Calculated properties

Crystal, Space group, Case, Theory, ΔE_RPBE vs. competing-phase mixture [meV per atom]
Ti2NiCuBa4O12, "Cm, #8", compare: mixture, RPBE against the same mixture relaxed again, 53